- NbBiO4 (space group P-1, #2): r2SCAN+rVV10 formation energy -2.4 eV per atom
- LaRbS4 (space group P4/nbm, #125): r2SCAN+rVV10 formation energy -1.5 eV per atom
- YSb24As7S48 (space group Cm, #8): r2SCAN+D4 formation energy -0.3 eV per atom
- Er4Sb3Se (space group I4/mmm): r2SCAN+rVV10 formation energy -1.5 eV per atom
- ZnAg2SiS4 (space group I-42m, #121): r²SCAN formation energy -0.6 eV per atom
- CsCd(NO3)Cl2 (space group P63/mmc): r2SCAN+rVV10 formation energy -1.2 eV per atom
- triclinic WCuO4: r²SCAN formation energy -1.8 eV per atom; vs expt.: formation enthalpy -1105 kJ/mol (298 K)
- Ta2Si (space group Pnma, #62): r²SCAN formation energy -0.6 eV per atom; vs expt.: Ta2Si (tetragonal, I4/mcm): formation enthalpy -30.7 kcal/mol
- Bi2FeO6 (space group P321): r2SCAN+U formation energy -1.2 eV per atom
- Nb4Bi5AgO18 (space group Cm, #8): r2SCAN+rVV10 formation energy -2.1 eV per atom
- W2B (space group I4/mcm, #140): PBEsol formation energy -0.3 eV per atom; vs expt.: formation enthalpy -0.226 eV/atom (tetragonal C16 CuAl2-type, 298 K)
- BiPdSe (space group P213): r²SCAN formation energy -0.4 eV per atom
- HgAu4Ge2S7 (space group Cc): r²SCAN formation energy -0.2 eV per atom
- MoV7La8O32 (space group P1, #1): HSE06 formation energy -3.1 eV per atom
- KAlO2 (space group Pbca): HSE06 formation energy -2.6 eV per atom; vs expt.: formation enthalpy -1141 kJ/mol, or -2.956 eV/atom (298 K)
- PrPdHg5 (space group P4/mmm): r²SCAN formation energy -0.4 eV per atom
- SnTi2Zr (space group Cmcm, #63), ISPIN = 1: r²SCAN formation energy -0.4 eV per atom
- Sn3InNb12 (space group Pmmm, #47): r²SCAN formation energy -0.2 eV per atom
- Mg5Se4S (space group Immm, #71): HSEsol formation energy -1.5 eV per atom
- WTa8Ti7C16 (space group P-1, #2): r²SCAN formation energy -0.8 eV per atom
- cubic antiperovskite PbSr3O: r²SCAN formation energy -1.7 eV per atom
- Sb2O2S (space group Pnnm, #58): HSE06 formation energy -0.8 eV per atom
- MgBi4O8 (space group P-1, #2): r²SCAN formation energy -1.4 eV per atom
- SnCuSm (space group P6_3mc, #186): r²SCAN formation energy -0.7 eV per atom